At the r2SCAN level, Ti3Ni2Ga (#227) shows a ΔHf of -0.44 eV per atom.